DFT results

PbGeI4 in C2/m, two-dimensional structure, N = 3 layers by HISS+SOC → ionization energy 6.6 eV
SrPdAuAs2 in P4/nmm by r2SCAN → volume 21 Å³ per atom
V3N2 in R-3c by PBEsol → density of states within about 0.2 eV of the Fermi level 0.723 states/eV per atom, shear modulus (Hill average) 143.7 GPa, Young's modulus (Hill average) 372.5 GPa, elastic constant C11 499.7 GPa, elastic constant C12 172.2 GPa, elastic constant C13 231.9 GPa
Nb6SnS8 in P-3 by GFN1-xTB (tight binding) → density of states within about 0.4 eV of the Fermi level 0.950 states/eV per atom
NbPt2Pd6 (100) in C2/m, 11.1 Å thick film by PBEsol → density of states within about 0.2 eV of the Fermi level 0.921 states/eV per atom
LaSeO3F (001) in P2_1/m, 6.7 Å thick film by r2SCAN → ionization energy 6.1 eV
Zr8Al2C3N3 in P-3m1, neutral antisite C on the N sublattice (site 1 of 2), supercell of 48 atoms by r2SCAN → density of states within about 0.4 eV of the Fermi level 0.259 states/eV per atom
PtPdTe3S, Cu substituting for Pt in a sheet, 1 in 4 by r2SCAN+rVV10 → density of states within about 0.4 eV of the Fermi level 0.387 states/eV per atom
GaO in Immm, (010) surface, 6.0 Å film by r2SCAN+D3(BJ) → electron affinity 2.9 eV
TaSn3Te5SSe2 in Pm by r2SCAN+rVV10 → density of states within about 0.4 eV of the Fermi level 0.348 states/eV per atom, energy of mixing from TaSn3S6Se2 and TaSn3Te6Se2 in the Pm structure -3.252 meV/atom
Ca2Sc2Sb2P in I4/mmm, neutral vacancy on the Sc sublattice, vs. pure elements, 35 atoms/cell by LDA (remark: doubtful: it includes the strain energy of another functional's geometry) → formation energy 1.4 eV
ordered Sn0.125Ge0.6875Si0.1875 in Pm, neutral vacancy on the Ge sublattice (site 2 of 11), supercell of 32 atoms by LDA (remark: doubtful: a label or description may not fit the structure that was computed) → theoretical gap between filled and empty levels 0.000 eV